Calculated properties

## diamond(111), with one H on each top C atom, after adsorbing 1.1 O per nm², reaction 1/2 O2(g) → O(surface), 0.88 nm² cell
HSE06//r2SCAN+rVV10 results
remark: r2SCAN+rVV10 missed its lab check on metals
mean reaction energy (from zero up to this coverage): -1.54 eV

## I-covered Si(111) at 3.9 I atoms/nm², starting from the clean (2×2) reconstruction with adatoms and rest atoms, reaction 1/2 I2(g) → I(surface), 1.53 nm² cell
HSE06//r2SCAN+rVV10 results
remark: r2SCAN+rVV10 missed its lab check on metals; a rebuilt layer, which a real surface needn't reach
mean reaction energy (from zero up to this coverage): -1.90 eV
mean reaction energy (from 2.6 per nm² up to this coverage): -1.83 eV

## initially bare Ru(0001), after adsorbing 11.9 I per nm², reaction HI(g) → I(surface) + 1/2 H2(g), 0.76 nm² cell
RPBE//r2SCAN+rVV10 results
remark: r2SCAN+rVV10 missed its lab check; a rebuilt layer, which a real surface needn't reach
mean reaction energy (from zero up to this coverage): -0.47 eV

## initially bare Rh(111), after adsorbing 1.3 I per nm², reaction I(g) → I(surface), 0.75 nm² cell
r2SCAN+rVV10 results
remark: this method missed its lab check; its electronic state is in doubt; r2SCAN+rVV10's magnetism here may be an artefact
mean reaction energy (from zero up to this coverage): -3.56 eV

## clean TiO$_{2}$-terminated tetragonal SrTiO$_{3}$(001) surface after substitution of 2.5 O nm⁻² by 2 Cl each, reaction O(surface) + 2 HCl(g) → 2 Cl(surface) + H2O(g), 1.21 nm² cell
RPBE//r2SCAN+rVV10 results
remark: not checked against measurements
mean reaction energy (from zero up to this coverage): -1.27 eV
mean reaction energy (from 0.8 per nm² up to this coverage): -1.14 eV

## initially bare α-Al$_{2}$O$_{3}$(1-102) with 0.8 × 10¹⁴ O atoms/cm² each replaced by 2 Cl, reaction O(surface) + 2 HCl(g) → 2 Cl(surface) + H2O(g), 1.22 nm² cell
rev-vdW-DF2//r2SCAN+rVV10 results
remark: not checked against measurements
mean reaction energy (from zero up to this coverage): -1.03 eV

## HCl-modified GaN(0001) (1.9 HCl adsorbed per nm², top Ga initially 75% NH$_{2}$-capped and 25% NH$_{3}$-capped), reaction HCl(g) → HCl(surface, split or whole), 1.05 nm² cell
HSE06//r2SCAN+rVV10 results
remark: not checked against measurements; a rebuilt layer, which a real surface needn't reach; the polar slab has an unscreened field
mean reaction energy (from zero up to this coverage): -1.45 eV
mean reaction energy (from 1.0 per nm² up to this coverage): -1.50 eV

## Br-adsorbed Nb(110) (θ = 6.5 Br/nm², initially adsorbate-free surface), reaction 1/2 Br2(g) → Br(surface), 0.92 nm² cell
rev-vdW-DF2//r2SCAN+rVV10 results
remark: r2SCAN+rVV10 missed its lab check
mean reaction energy (from zero up to this coverage): -3.06 eV
mean reaction energy (from 4.3 per nm² up to this coverage): -2.86 eV

## (-111) surface of hydroxylated monoclinic ZrO$_{2}$, 4.5 bridging OH groups per nm², following adsorption of 3.0 HCl per nm², reaction HCl(g) → HCl(surface, split or whole), 1.33 nm² cell
HSE06//r2SCAN+rVV10 results
remark: not checked against measurements; a rebuilt layer, which a real surface needn't reach
mean reaction energy (from zero up to this coverage): -1.56 eV
mean reaction energy (from 1.5 per nm² up to this coverage): -1.48 eV

## initially adsorbate-free anatase TiO$_{2}$(001) with 5.5 × 10¹⁴ O atoms/cm² replaced, 2 Br for each O, reaction O(surface) + Br2(g) → 2 Br(surface) + 1/2 O2(g), 1.28 nm² cell
rev-vdW-DF2//r2SCAN+rVV10 results
remark: not checked against measurements; a rebuilt layer, which a real surface needn't reach; the starting surface has a lower form
mean reaction energy (from zero up to this coverage): 0.44 eV

## initially clean ZrN(100) with 1.2 nm⁻² of N replaced, each by 2 O, reaction N(surface) + O2(g) → 2 O(surface) + 1/2 N2(g), 0.84 nm² cell
RPBE//r2SCAN+rVV10 results
remark: not checked against measurements
mean reaction energy (from zero up to this coverage): -5.19 eV

## W(110), with half a layer of O in threefold hollows (2×1), after adsorbing 14.2 F per nm², reaction 1/2 F2(g) → F(surface), 1.13 nm² cell
r2SCAN+rVV10 results
remark: this method missed its lab check; a rebuilt layer, which a real surface needn't reach
mean reaction energy (from zero up to this coverage): -3.63 eV
mean reaction energy (from 10.6 per nm² up to this coverage): -3.28 eV

## Ge(111) terminated with 1 ML H (one per top Ge atom) and carrying an extra 4.8 H/nm², reaction 1/2 H2(g) → H(surface), 1.25 nm² cell
r2SCAN+rVV10 results
remark: this method missed its lab check on metals; a rebuilt layer, which a real surface needn't reach
mean reaction energy (from zero up to this coverage): 0.22 eV
mean reaction energy (from 3.2 per nm² up to this coverage): 0.13 eV

## initially bare Mo(100), after adsorbing 1.3 Br per nm², reaction HBr(g) → Br(surface) + 1/2 H2(g), 0.79 nm² cell
rev-vdW-DF2//r2SCAN+rVV10 results
remark: r2SCAN+rVV10 missed its lab check; a rebuilt layer, which a real surface needn't reach; r2SCAN+rVV10's magnetism here may be an artefact
mean reaction energy (from zero up to this coverage): -2.53 eV

## initially bare 4H-SiC(11-20), after adsorbing 3.7 Br per nm², reaction HBr(g) → Br(surface) + 1/2 H2(g), 1.07 nm² cell
rev-vdW-DF2//r2SCAN+rVV10 results
remark: r2SCAN+rVV10 missed its lab check on metals
mean reaction energy (from zero up to this coverage): -1.29 eV

## O-adsorbed Pd(111) (θ = 5.1 O/nm², initially adsorbate-free surface), reaction 1/2 O2(g) → O(surface), 0.79 nm² cell
RPBE//r2SCAN+rVV10 results
remark: r2SCAN+rVV10 missed its lab check; a rebuilt layer, which a real surface needn't reach; its electronic state is in doubt; r2SCAN+rVV10's magnetism here may be an artefact
mean reaction energy (from zero up to this coverage): -0.75 eV
mean reaction energy (from 3.8 per nm² up to this coverage): -0.37 eV